- tetragonal Hf1 O7 Sr3 Zr1 (#107), keeping the Sr3HfTiO7 lattice: GGA-PBEsol hole conductivity effective mass (directional harmonic mean) 1.305 m₀
- tetragonal Pd2 Si2 Y1 (#139): PET-OMAD-S (machine-learned potential) min. optical phonon freq. at Γ (imag. as negative) 107.6 1/cm
- orthorhombic Cu5 Ni1 Sn2 (#25): r²SCAN ΔH_f 0.00 eV atom⁻¹
- Ag3ClBr2 (P-3m1): PBE+D4 computed minimum direct band gap 1.002 eV
- In6AlP4As3 (R3m), +1% uniaxial strain along [0001]: GGA-PBEsol E_strain 0.825 meV per atom, uniaxial normal stress (compression negative) 1.036 GPa
- TaNb2BiO10 (Amm2): r²SCAN (remark: without LO-TO splitting) highest-frequency Γ mode without LO–TO splitting 965 1/cm
- rhombohedral Al2 As1 P1 (#166): PBE+D3(BJ) DOS within ~0.2 eV of E_F 0.310 states/eV per atom, mean Fermi speed 7.242 10⁵ m/s
- MgZnW2O8 (P2): MACE-MPA-0 (machine-learned potential) G_H 60.26 GPa, VRH Young's modulus 156.7 GPa, Poisson's ratio (Hill) 0.300, speed of sound (longitudinal, polycrystalline) 5.486 km/s, v_t (polycrystal) 2.932 km/s, Debye temperature Θ_D from the average sound velocity 431.3 K
- monoclinic Al2 As4 Eu1 Sr2 (#15): PBE+U magnetic moment 0.78 Bohr magnetons per atom
- rhombohedral Fe4 Ge1 Si3 (#146): revPBE (remark: doubtful: the gap is so narrow that the bands may be crossed or inverted) computed energy gap 0.13 eV
- ilmenite-type MgSiO3: MACE-MPA-0 (machine-learned potential) min. optical phonon freq. at Γ (imag. as negative) 265.5 1/cm
- tetragonal Al1 Fe2 Mn1 (#139): GGA-PBEsol V/N 11.0 A^3/atom
- tetrataenite (FeNi): EAM (force field) energy per atom referenced to the CsCl-type structure 5.61 meV per atom
- rhombohedral Hf2 N5 Ti1 Zr2 (#166), +1% biaxial strain parallel to (0001): SevenNet-l3i5 (machine-learned potential) V/N 11.7 A^3/atom
- hexagonal Li3Sb, at 4.5 GPa: GW (G0W0 from PBE) computed energy gap 0.87 eV; vs measured: Li3Sb (hexagonal, P63/mmc): band gap 1.0 eV (n-type)
- cubic GeTe (Fm-3m): HSEsol computed minimum direct band gap 0.590 eV